{"compound": "hexagonal La-Hg-Ga compound LaHgGa", "space_group": "P6₃/mmc, hexagonal", "method": "HISS", "DOS near E_F (about ±0.2 eV) [states/eV per atom]": 0.460}
{"compound": "trigonal Ti₂TaV₃C₄ (titanium tantalum vanadium carbide)", "space_group": "P-3m1, trigonal", "method": "r2SCAN meta-GGA", "a [angstrom]": 3.044, "unit cell dimension c [angstrom]": 14.50, "density [g/cm3]": 6.817, "nearest-neighbor distance averaged over all atoms [angstrom]": 2.064, "shortest bond length from Ta to its first coordination sphere [angstrom]": 2.227, "largest Ta–ligand distance in the first coordination shell [angstrom]": 2.227}